Simulation summary

Calculations on the reaction CH2NH* → CHNH* + H* on Si/Ti-terminated Ti5Si3(0001) with harmonic transition-state theory on r2SCAN+rVV10//rev-vdW-DF2 (remark: the same calculation in rev-vdW-DF2 missed its lab check on barriers; run without spin, with rev-vdW-DF2's change with spin added; the program warned about an electronic state) yield a log10 k_fwd (s⁻¹) at 200 °C of 8.6, a log10 k_fwd (s⁻¹) at 300 °C of 9.4, a log10 k_fwd (s⁻¹) at 400 °C of 10.0, a lg(k_rev/s⁻¹) at 300 °C, site-normalised, unit coverages of -5.3 and a base-10 logarithm of the reactive sticking coefficient at 300 °C of 0.0.
Calculations on the bond scission of adsorbed MoO2F that gives MoOF* and O* on molybdenum (111) with harmonic transition-state theory on r2SCAN+rVV10//rev-vdW-DF2 (remark: the same calculation in rev-vdW-DF2 missed its lab check on barriers) yield a log10 k_fwd (s⁻¹) at 200 °C of 1.2, a log10 k_fwd (s⁻¹) at 300 °C of 3.3, a log10 k_fwd (s⁻¹) at 400 °C of 4.8 and a lg(k_rev/s⁻¹) at 300 °C, site-normalised, unit coverages of 7.2.
With harmonic transition-state theory on optB88-vdW//rev-vdW-DF2, we obtain for the elementary step *Al(CH3) + *H → *Al + *CH4 over W(110) (remark: the same calculation in rev-vdW-DF2 missed its lab check on barriers) a log10 of the forward rate constant in s⁻¹ at 200 °C, per site at unit coverages of -8.3, a log10 of the forward rate constant in s⁻¹ at 300 °C, per site at unit coverages of -4.6, a log10 of the forward rate constant in s⁻¹ at 400 °C, per site at unit coverages of -2.0 and a lg(k_rev/s⁻¹) at 300 °C, site-normalised, unit coverages of 1.0.
Calculations on the reaction Rh(acac)* + H* → Rh* + Hacac* on Rh(211) (Hacac: acetylacetone (enol), acac: acetylacetonate) with harmonic transition-state theory on RPBE//rev-vdW-DF2 (remark: the saddle is only one stage's, and another may be higher; DFT didn't follow the whole path) yield a log10 of the forward rate constant in s⁻¹ at 200 °C, per site at unit coverages of 2.3, a log10 of the forward rate constant in s⁻¹ at 300 °C, per site at unit coverages of 4.2, a log10 of the forward rate constant in s⁻¹ at 400 °C, per site at unit coverages of 5.5 and a lg(k_rev/s⁻¹) at 300 °C, site-normalised, unit coverages of 6.8.
With harmonic transition-state theory on rev-vdW-DF2, we obtain for the reaction Ti(NH3)I4* → TiI4* + NH3* on N/Ti-terminated TiN(100) (remark: this method missed its lab check on barriers; no saddle, and the path may rise further) a log10 k_fwd (s⁻¹) at 200 °C of -5.2, a log10 k_fwd (s⁻¹) at 300 °C of -1.7 and a log10 k_fwd (s⁻¹) at 400 °C of 0.8.
Calculations on the reaction cyclo[C(CH2)CHCHCHCH]* + O* → cyclo[C(CH2)CCHCHCH]* + OH* on Pt(111) with harmonic transition-state theory on rev-vdW-DF2 (remark: this method missed its lab check on barriers) yield a log10 of the forward rate constant in s⁻¹ at 200 °C, per site at unit coverages of -1.7, a log10 of the forward rate constant in s⁻¹ at 300 °C, per site at unit coverages of 0.9, a log10 of the forward rate constant in s⁻¹ at 400 °C, per site at unit coverages of 2.7 and a lg(k_rev/s⁻¹) at 300 °C, site-normalised, unit coverages of 8.2.
Calculations on the reaction Al(N(CH3)2)3* + NiCl2* → Al(N(CH3)2)3Cl* + NiCl* on Al/Ni-terminated NiAl(110) with harmonic transition-state theory on rev-vdW-DF2 (remark: this method missed its lab check on barriers; only an estimate, as no saddle converged) yield a log10 of the forward rate constant in s⁻¹ at 200 °C, per site at unit coverages of 0.9, a log10 of the forward rate constant in s⁻¹ at 300 °C, per site at unit coverages of 2.7, a log10 of the forward rate constant in s⁻¹ at 400 °C, per site at unit coverages of 4.0 and a lg(k_rev/s⁻¹) at 300 °C, site-normalised, unit coverages of 7.2.
Calculations on the decomposition of chemisorbed or physisorbed Al(C2H5)F2 to surface-bound Al(C2H5)F and F on Al/Ir-terminated IrAl(110) with harmonic transition-state theory on rev-vdW-DF2 (remark: this method missed its lab check on barriers) yield a log10 k_fwd (s⁻¹) at 200 °C of 5.8, a log10 k_fwd (s⁻¹) at 300 °C of 7.1, a log10 k_fwd (s⁻¹) at 400 °C of 8.0, a lg(k_rev/s⁻¹) at 300 °C, site-normalised, unit coverages of 12.2 and a base-10 logarithm of the reactive sticking coefficient at 300 °C of 0.0.
Calculations on the CH3N(C)CH2CCH2 + O → CH3N(C)CH2CCH + OH reaction with all species adsorbed on Ni(111) with harmonic transition-state theory on RPBE//rev-vdW-DF2 yield a log10 of the forward rate constant in s⁻¹ at 200 °C, per site at unit coverages of 4.3, a log10 of the forward rate constant in s⁻¹ at 300 °C, per site at unit coverages of 5.9, a log10 of the forward rate constant in s⁻¹ at 400 °C, per site at unit coverages of 7.0 and a lg(k_rev/s⁻¹) at 300 °C, site-normalised, unit coverages of 1.3.
Calculations on the reaction Ru(C2H4)Cl(CO)3* → RuCl(CO)3* + C2H4* on Al-terminated RuAl(100) with harmonic transition-state theory on optB88-vdW//rev-vdW-DF2 (remark: the same calculation in rev-vdW-DF2 missed its lab check on barriers; further bonds break past the saddle) yield a log10 k_fwd (s⁻¹) at 200 °C of 7.0, a log10 k_fwd (s⁻¹) at 300 °C of 8.3, a log10 k_fwd (s⁻¹) at 400 °C of 9.2 and a lg(k_rev/s⁻¹) at 300 °C, site-normalised, unit coverages of 1.7.
With harmonic transition-state theory on RPBE//rev-vdW-DF2, we obtain for the decomposition of chemisorbed or physisorbed CoI2 to surface-bound CoI and I on Al/Co-terminated CoAl(110) a log10 k_fwd (s⁻¹) at 200 °C of 9.6, a log10 k_fwd (s⁻¹) at 300 °C of 10.1 and a log10 k_fwd (s⁻¹) at 400 °C of 10.5.
Calculations on the decomposition of chemisorbed or physisorbed CH2NH2 to surface-bound CHNH2 and H on Co/Si-terminated CoSi2(110) with harmonic transition-state theory on rev-vdW-DF2 (remark: this method missed its lab check on barriers) yield a log10 k_fwd (s⁻¹) at 200 °C of 2.8, a log10 k_fwd (s⁻¹) at 300 °C of 4.6, a log10 k_fwd (s⁻¹) at 400 °C of 5.9 and a lg(k_rev/s⁻¹) at 300 °C, site-normalised, unit coverages of 6.5.